Computed values

w-indium nitride, Zn_{In} defect, charge state -1, free-carrier scattering neglected, defect concentration 1 × 10²⁰ cm⁻³, T = 300 K, RTA; HSE06 (partly with r2SCAN force constants) + T-matrix and Boltzmann transport (remark: the same calculation in r2SCAN missed its lab check on dopants that give free carriers; the defect's scattering is probably a little low); frequency below which phonons carry 50% of the heat 2.1 THz; phonon mean free path (MFP) at which cumulative κ reaches 50% of the total 260 nm